| formula | symmetry | system | theory | remark | result | measured |
|---|---|---|---|---|---|---|
| CaY2ZrO6 | R3, #146 | - | PBEsol | - | theoretical band gap 4.58 eV | - |
| spinel ZnGa2O4 | Fd-3m | +0.8% uniaxial strain along [001] | HSE06 | - | mean electron effective mass 0.27 electron masses | - |
| Lu2ScO2 | I4/mmm, #139 | - | HSEsol | - | theoretical band gap 0.00 eV | - |
| Zr4Ag3Pd5Sn4 | P-43m, #215 | - | r2SCAN | - | lattice constant a 6.661 Å; density 9.524 g/cm³; mean distance to the nearest neighbour 2.865 Å | - |
| NiPdGe2O8 | Imm2, #44 | - | PBEsol | - | volume 9.5 Å³ per atom | - |
| TaMo3Se8 | P-6m2, #187 | under biaxial strain of +1.6% in the (0001) plane | rev-vdW-DF2 | - | density of states within about 0.4 eV of the Fermi level 0.215 states/eV per atom; energy relative to the unstrained cell 6.642 meV/atom; mean in-plane stress, positive in tension 3.218 GPa | - |
| Au2HfSe3 | C2/m, #12 | - | r2SCAN | doubtful | hole mass (harmonic mean over directions) 0.519 m_e | - |
| Y2TiIrSi2 | P-4m2, #115 | - | PET-OMat-S (machine-learned potential) | - | shear modulus (Hill average) 52.43 GPa; Young's modulus (Hill average) 134.8 GPa; elastic constant C11 155.2 GPa; elastic constant C12 81.58 GPa; elastic constant C13 75.72 GPa; elastic constant C33 168.7 GPa | - |
| TlGaCl6 | C2, #5 | - | r2SCAN+D3(BJ) | doubtful | hole mass (harmonic mean over directions) 1.809 m_e | - |
| KTlO | C2/m | +1.6% uniaxial strain along [100], other dimensions held | N12 | - | hole mass (harmonic mean over directions) 1.758 m_e | - |
| CoPd2PtSe6 | R-3, #148 | - | HISS | - | volume 19.2 Å³ per atom | - |
| magnesium selenide | R-3m, #166 | - | r2SCAN+D3(BJ) | - | volume 28.6 Å³ per atom | - |
| Sc4ZrN5 | I4/m, #87 | (100) biaxial strain, ε∥ = +1%, ε⊥ = 0 | r2SCAN+SOC | - | density of states within about 0.2 eV of the Fermi level 0.145 states/eV per atom | - |
| BaNiSe2O8 | R-3, #148 | - | BLYP | doubtful: it includes the strain energy of another functional's geometry | formation energy -0.94 eV per atom | - |
| CsMgIrCl6 | P312, #149 | - | optB88-vdW | doubtful | hole mass (harmonic mean over directions) 3.304 m_e | - |
| orthorhombic perovskite barium titanate | - | - | HSE06 | - | theoretical band gap 3.88 eV | BaTiO3 (P4mm): band gap = 3.3 eV (n-type) |